First-principles data

| compound | space group | case | functional | result |
|---|---|---|---|---|
| AuCuAl2O4 | P-6m2, hexagonal | - | DFT-r2SCAN | lattice parameter along the a axis 2.875 angstrom; length of lattice vector c 11.76 angstrom |
| Nb6AsP5(010) surface | Imm2, orthorhombic | 5.0 Å thick | DFT-PBEsol | vacuum work function 4.52 eV |
| magnesia | - | neutral Vac_O center, Mg-rich environment, 54 atoms per supercell | DFT-PBE | formation energy E_f 1.24 eV |
| ordered HgS0.5Se0.5(11-20) surface | P3m1, trigonal | 6.4 Å thick | DFT-PBEsol | electron affinity 4.57 eV |
| C14 ScOs2(10-10) surface | - | 8.9 Å thick | DFT-r2SCAN | mean nearest-neighbour (NN) spacing 2.609 angstrom; slab thickness between the outermost nuclei 7.522 angstrom; min. internuclear distance 2.368 angstrom |
| YScAl3N5 | Imm2, orthorhombic | - | DFT-PBEsol | formation enthalpy -1.39 eV atom⁻¹ |
| CoNiB2(100) surface | Pmn21, orthorhombic | 8.9 Å thick | PET-OMat-S (machine-learned potential) | E_surf 2.70 J m-2 |
| ordered In0.25Al0.25Ga0.5As | P-42m, tetragonal | - | DFT (LDA) | cell volume per atom 23.4 Å^3/atom |
| CoAg | P4/nmm, tetragonal | - | DFT-PBEsol | incompressibility 150 GPa |
| SnSSe | P3m1, trigonal | Al_Sn center (next to 6 S), 25% Al doping | DFT (LDA) | computed highest occupied to lowest unoccupied eigenvalue gap 0.000 eV |
| tetradymite-type Sb2SeTe2 | - | two-dimensional crystal, 2 layers thick | DFT-HSE06 | ionization potential 4.92 eV |
| YAlO3 | R-3c | (11-20) surface, 10.5 Å film | DFT-r2SCAN | mean nearest-neighbour (NN) spacing 1.932 angstrom; slab thickness between the outermost nuclei 9.780 angstrom; min. internuclear distance 1.810 angstrom |